DFT results

| Crystal | Space group | Functional | Remark | Result |
|---|---|---|---|---|
| Au(110)/KDyS2(10-14) interface | - | r2SCAN+rVV10 | - | shortest distance across 2.44 Å; interface dipole 1.74 eV |
| Pm-3m Ni3Ge(100) on Cmc21 Bi2GeO5(100) | - | r2SCAN+rVV10 with HSE06 band edges | this method failed a lab check: a barrier's change between two metals on one substrate | electron barrier 0.586 eV; hole barrier 2.95 eV |
| Zr-terminated Zr2SnC(0001)–Cu(001) interface | - | r2SCAN+rVV10 | - | work of separation 3.68 J/m²; work of adhesion (at most twice the metal's surface energy) 3.68 J/m²; contact angle 34.5 degrees; spacing 2.32 Å |
| InGaP2(112) [zincblende (110)]/ZnGeN2(010) interface | - | r2SCAN+rVV10 | - | work of separation 1.55 J/m²; shortest distance across 1.72 Å; interface dipole -0.181 eV |
| Ba2BiSbO6(11-20)/CuInS2(101) interface, coincidence cell 2 | - | r2SCAN+rVV10 | - | work of separation 1.04 J/m²; shortest distance across 2.12 Å; interface dipole -1.55 eV |
| NbSi on amorphous Al2O3 | - | DFT (r2SCAN) | a learned potential made the glass | work function of the parted electrode 4.12 eV; unrelaxed work of separation 1.26 J/m² |
| Ho on InP(001) | - | DFT (r2SCAN) | - | interface energy -3.95 J/m² |
| MoSe2(0001)/MgAl2C2(0001) heterojunction, coincidence cell 2 | - | r2SCAN+rVV10 with HSE06 band edges | - | valence offset (film less substrate) -0.726 eV; conduction offset (film less substrate) -1.85 eV |
| Fm-3m CaSe(100) on I4/mmm Ca2ZnN2(001) | - | r2SCAN+rVV10 | - | work of separation 0.529 J/m²; shortest distance across 2.35 Å; interface dipole 0.941 eV |
| Al(110)/HfGeTe4(010) interface | - | r2SCAN+rVV10 | - | shortest distance across 2.57 Å; interface dipole -0.532 eV |
| Zn2V2O7(110)/hexagonal BN(0001) heterojunction | - | r2SCAN+rVV10 with HSE06 band edges | - | valence offset (film less substrate) -1.98 eV; conduction offset (film less substrate) -4.04 eV |
| Cu(111) on LiNbO3(11−20) (lithium niobate structure) | - | r2SCAN+rVV10 | this method failed a lab check: a work of adhesion's change between two substrates | work of separation 0.810 J/m²; work of adhesion (at most twice the metal's surface energy) 0.809 J/m²; contact angle 124 degrees |
| CoAl(110)/CaTi2O4(001) interface | - | r2SCAN+rVV10 | - | work of separation 2.22 J/m²; shortest distance across 1.87 Å; contact potential 2.08 eV |
| TaB(010)/MnO2(100) interface, coincidence cell 2 | - | r2SCAN+rVV10 | this method failed a lab check: work of separation | work of separation 4.62 J/m² |
| Mg2Sn(111)/Xe(111) heterojunction | - | r2SCAN+rVV10 with HSE06 band edges | - | valence offset (film less substrate) 4.73 eV; conduction offset (film less substrate) -2.20 eV |
| BaSiO3(001)/RuAs2(001) heterojunction, coincidence cell 2 | - | r2SCAN+rVV10 with HSE06 band edges | - | valence offset (film less substrate) -3.03 eV; conduction offset (film less substrate) 2.43 eV |
| BaSiO3(001)/CaMg2Bi2(0001) interface, coincidence cell 2 | - | r2SCAN+rVV10 | - | work of separation 0.829 J/m²; shortest distance across 1.95 Å; interface dipole -1.96 eV |
| InP(110)/CdTe(110) interface | - | r2SCAN+rVV10 | - | work of separation 0.495 J/m²; shortest distance across 2.49 Å; interface dipole 0.156 eV |
| Pm-3m ScPd3(110) on P63mc InN(11-20) | - | r2SCAN+rVV10 | - | shortest distance across 2.07 Å; interface dipole -0.738 eV |
| Sb(01-12)–single-layer MoS2 interface | - | r2SCAN+rVV10 | - | unrelaxed work of separation 0.357 J/m²; spacing 3.34 Å; work function of the contact 4.18 eV; change of vacuum level on adding the sheet 0.359 eV |
| Mo2C(111)/RbBr(100) interface | - | r2SCAN+rVV10 | this method failed a lab check: work of separation | work of separation 0.664 J/m² |
| CaMg5Sb4 | P-3m1 | DFT (r2SCAN) | - | density 3.94 g/cm³; energy above competing phases 12 meV/atom; cohesive energy 2.77 eV/atom |
| Ca4Al6O13(100)/BaSnO3(100) heterojunction | - | r2SCAN+rVV10 with HSE06 band edges | - | valence offset (film less substrate) -0.348 eV; conduction offset (film less substrate) 2.66 eV |
| W2C(010)/MgV2O6(001) interface | - | r2SCAN+rVV10 | this method failed a lab check: work of separation | work of separation 2.35 J/m² |